First-principles data

Calculations on Bi2BAlO6 [P4/mmm] with DFT-PBE yield an electron effective mass of 0.12 m_0. Calculations on an isolated sheet of Bi₂Te₃ (uniaxial Δa/a_0 = +1%, with a the shortest lattice vector) with GLLB-SC yield an electron effective mass of 0.11 m_0. Calculations on Si2GeO6 [C222] (+0.8% biaxial strain in the (001) plane) with DFT-PBEsol yield an electron effective mass of 0.54 m_0. With PBEsol+U, we obtain for calcite-type AlBO₃ an electron effective mass of 0.85 m_0. Calculations on AlGaN₅Sc₃ [Cm] (with the lattice vectors of In₃GaAlN₅) with DFT-PBEsol yield an electron effective mass of 0.40 m_0. With DFT-PBE, we obtain for Cs4PbCl6 [R-3c] (-2.4% biaxial strain in the (11-20) plane) an electron effective mass of 1.18 m_0. With DFT-PBEsol, we obtain for ordered Mg₀.₅Zn₀.₅Se [Cm] an electron effective mass of 0.14 m_0. With DFT-PBEsol, we obtain for HfTiSi2O8 [I-4m2] (-2.4% biaxial strain in the (001) plane) (remark: doubtful) an electron effective mass of 2.96 m_0.